compound	symmetry	theory	energy separation ΔE to the next valence band [eV]
orthorhombic Rb2BaCdP2	Pmc21	r²SCAN+rVV10	0.16
K3NaZn2F8	P-3m1	r2SCAN	0.00
tetragonal Rb2SeBr2Cl4	I4/mmm	r²SCAN+rVV10	0.61
monoclinic AlTeI	C2/m	r²SCAN+rVV10	0.08
cubic Cs2LiIr(CN)6	Fm-3m	r2SCAN	0.00
boron subarsenide (B6As)	-	r2SCAN	0.00
rhombohedral Mg3Cd(CO3)4	R32	r2SCAN	0.09
monoclinic Na3ScSb2S6	C2/m	r2SCAN	0.80
orthorhombic K3NO4	Pnma	r2SCAN	0.00
monoclinic KLiSrCl4	P21/m	r²SCAN+rVV10	0.01
hexagonal KAgSO4	P63	r2SCAN	0.00
trigonal LiAc(SO4)2	P-3m1	r2SCAN	0.06
rhombohedral Rb4Nd3SmSe8	R-3m	r²SCAN+rVV10	0.00
Na3Ac2BiS6	C2/m	r²SCAN+rVV10	0.30
cubic RbTaI6	F-43m	r²SCAN+rVV10	0.00
Nb2Fe2BiSb	Pm	r2SCAN	0.00